Calculated properties

crystal  symmetry  system  functional  remark  result
Co2MoSi3  P-4m2  -  HSE06  -  lowest zone-center optical phonon frequency (negative if imaginary) 208.2 cm^-1
CdZrIrNi  F-43m  -  LDA  -  enthalpy of formation -0.40 eV atom⁻¹
BaIn2SnO6  R3  -  HISS  -  calculated direct band gap 3.711 eV
Ga2AlN3  Imm2  ε_biax = +2% in the (001) plane  mBEEF  -  strain energy Es 7.740 meV per atom; average in-plane normal stress (+ tensile, − compressive) 6.150 GPa
Co2TaSi2  I4/mmm  -  HSE12s  without LO-TO splitting  highest optical phonon frequency at Γ 579 cm^-1
Ir6Zn3Al2Ga  Immm  under +1.2% shear between [001] and [010]  PBEsol  -  density of states within about 0.4 eV of the Fermi energy 0.314 states/eV per atom; strain energy Es 0.809 meV per atom; shear stress τ 1.607 GPa
Zr2Fe  Cmcm  -  PBEsol  -  lowest zone-center optical phonon frequency (negative if imaginary) 79.39 cm^-1
Ru4CoAl5  P4/mmm  -  r2SCAN  -  density of states within about 0.2 eV of the Fermi energy 0.657 states/eV per atom
Ba2Sc2P2O  I4/mmm  -  HSE06  -  density of states within about 0.2 eV of the Fermi energy 0.455 states/eV per atom
TiIrCuAl  F-43m  -  MACE-MPA-0 (machine-learned potential)  without LO-TO splitting  highest optical phonon frequency at Γ 286 cm^-1
ScGaO3  R32  -  r2SCAN  -  a-axis length 5.151 Å; unit cell dimension c 13.93 Å; calculated density 5.065 g/cm3; average nearest-neighbor distance ⟨dNN⟩ 1.993 Å
Ti6PtIn  Pm-3  -  HSE06  doubtful: it includes the strain energy of another functional's geometry  enthalpy of formation -0.41 eV atom⁻¹